Simulation summary

r2SCAN with HSE06 band edges run on Al4C2SeS in I-4, C_{S} finished: zero-phonon line for hole capture in charge state -2 = 1.56 eV, relaxation energy E_rel (hole capture, initial charge -2) = 0.42 eV, average phonon energy ⟨ħω⟩ for hole trapping at a defect of charge -2 = 43 meV, lower bound on the electron–phonon coupling strength (Huang–Rhys S) for hole capture at defect charge -2 = 9.7, ΔE_b (classical, nonradiative hole capture, q = -2) = 0.77 eV, luminescence peak if a centre of charge -2 captures a hole radiatively = 1.14 eV
r2SCAN+rVV10 run on La4B2CI5 in C2/m, (20-1) surface, top layer I (out of La2I), then LaI, I, La, C, C, La, I, I, LaI, La2I and I finished: work function φ = 3.75 eV
r2SCAN run on EuAuIn2 in Cmcm, (010) surface, top layer Eu, then 2 In finished: sphere-integrated magnetic moment of the topmost europium atoms = 6.91 μ_B
r2SCAN+U run on Sr3Fe3Nb0.8Sb0.2Si2O14 in P321, statistically disordered mixed crystal finished: mean abs. μ_spin in Fe spheres = 3.82 μ_B, mean abs. μ_spin in O spheres = 0.10 μ_B
r2SCAN run on Y3InO in Pm-3m, (110) surface, top layer a half-occupied layer of Y, then YInO finished: work function φ = 3.10 eV
HSE06 run on α-alumina, (v_{O} + v_{O}) complex finished: metastable (3+/4+) level relative to the valence band maximum = 3.27 eV, metastable (3+/4+) level's depth below the conduction band minimum = 4.84 eV, metastable (2+/3+) level relative to the valence band maximum = 2.67 eV, metastable (2+/3+) level's depth below the conduction band minimum = 5.44 eV
PBE0 run on wurtzite AlN in P63mc, S on N's site next to Sc on Al's site finished: (0/1+) level relative to the valence band maximum = 5.27 eV
RPA+ on HSE06's orbitals run on ZnS, Al migration by the vacancy mechanism, zinc-blende, on Zn's site, paired with a vacancy of Zn, charge -1 (remark: this method missed its lab check) finished: E_mig for diffusion in three dimensions = 1.47 eV
r2SCAN with HSE06 band edges run on BaRh2Ge4S6 in Pbca, O_{S}, on the 8c site with fractional coordinates (0.01, 0.11, 0.96) finished: zero-phonon line for hole capture in charge state -2 = 1.22 eV, relaxation energy E_rel (hole capture, initial charge -2) = 0.49 eV, average phonon energy ⟨ħω⟩ for hole trapping at a defect of charge -2 = 27 meV, ΔE_b (classical, nonradiative hole capture, q = -2) = 0.27 eV, luminescence peak if a centre of charge -2 captures a hole radiatively = 0.73 eV, FWHM at room temperature of the luminescence from hole capture by a centre of charge -2 = 0.39 eV
r2SCAN run on AgIn0.267Ga0.733O2 in R-3m, statistically disordered mixed crystal finished: mixing enthalpy = 17.4 meV/atom, regular-solution coefficient of the mixing energy = 0.357 eV per shared site, density = 7.27 g cm⁻³, deviation from Vegard's law, (V − V_Vegard)/V_Vegard = -0.1 %
HSE06 run on 4H-silicon carbide in P63mc, (Mg_{Si} + N_{C}) complex finished: E_b for p-type limit, E_F = E_v (positive if bound) = 0.86 eV, E_b for E_F = E_v + E_g/2 (positive if bound) = 2.04 eV, E_b for n-type limit, E_F = E_c (positive if bound) = 2.04 eV, E_b for neutral defects (positive if bound) = 4.03 eV
r2SCAN with HSE06 band edges run on magnesium silver antimonide in I-4c2, v_{Ag}, 4a site at x = 0, y = 0, z = 0.25, growth conditions giving the lowest defect formation energy finished: formation energy ΔE_f with the Fermi level at the center of the bandgap = 0.03 eV
HSE06 run on double perovskite Ca2MnWO6, (10-1) surface, top layer O, then O, O and Ca, from the bulk band edges finished: ionisation energy = 6.10 eV
r2SCAN run on Y3Ge7 in Cmmm, (010) surface, top layer a half-occupied layer of Ge, then Y finished: work function φ = 4.84 eV
r2SCAN run on strontium thioaluminate in Cccm, (023) surface, top layer AlS, then S finished: specific surface energy = 0.61 J/m²
r2SCAN run on zinc cyanamide in I-42d, v_{C}[0], C-rich conditions finished: defect formation energy (no ionic relaxation) = 7.47 eV, variation of the total magnetic moment = 2 μ_B